Computed values

We ran DFT-HSE06 on NiCo3Mo2 in P-6m2 and found that its magnetic moment is 1.09 μB/atom.
We ran optB88-vdW on ordered VS1.25Te0.75 in P3m1 and found that its magnetic moment is 0.32 μB/atom.
When La2MnZnN in P4/mmm is calculated with DFT-r2SCAN, the magnetic moment is 0.00 μB/atom.
We ran r²SCAN+rVV10 on PtCo2Fe in P4/mmm and found that its magnetic moment is 1.79 μB/atom.